| Formula | Symmetry | Case | Functional | Remark | Result |
|---|---|---|---|---|---|
| AuNi₂Sn | Ama2 | - | SevenNet-l3i5 (machine-learned potential) | - | enthalpy of formation -0.06 eV atom⁻¹ |
| PbSrPt2O6 | P-6m2 | - | MACE-MPA-0 (machine-learned potential) | - | softest optical mode frequency at q = 0 (negative if unstable) -144.2 cm⁻¹ |
| TaNbO₅ | P2₁/m | - | PBEsol | - | effective mass of electrons 0.61 m₀ |
| Ta₂ZnSn | Pmmm | - | LDA | doubtful | avg. Fermi velocity v_F 4.333 10⁵ m/s |
| ReMoO₅ | Cc | -2% biaxial strain in the (100) plane | MACE-MPA-0 (machine-learned potential) | - | average volume per atom 11.8 Å³ per atom |
| Rb₂Ni₃MnF₁₂ | R3̄m | - | PBE+U | - | enthalpy of formation -2.59 eV atom⁻¹ |
| Nb₃Mo₃PtAl | R3 | - | PBE | - | cell parameter a 7.205 angstrom; c-axis lattice parameter 8.779 angstrom; crystallographic density D_x 9.955 g/cm^3; nearest-neighbor distance averaged over all atoms 2.597 angstrom; shortest Mo–neighbor distance in the first coordination shell 2.522 angstrom; longest Mo–X distance (X = first-shell neighbor) 3.145 angstrom |
| AuCuO | Cmme | at 3 GPa | revPBE | - | calculated direct gap E_g,dir 0.197 eV |
| CsPbFBr₂ | P4/mmm | - | LDA | - | average volume per atom 32.3 Å³ per atom |
| CoNiGeSi | Pmm2 | +2.4% biaxial strain in the (010) plane | PET-OMat-S (machine-learned potential) | doubtful: it relaxed to a cell whose proportions differ from the given one's by over 8% | average volume per atom 12.4 Å³ per atom |
| Cd₂HgF₆ | P3̄m1 | +1.5% biaxial strain in the (0001) plane | HSE06@PBE | - | calculated band-gap energy 3.97 eV |
| ordered AlAs₀.₅Sb₀.₅ | R3m | - | LDA | - | enthalpy of formation -0.29 eV atom⁻¹ |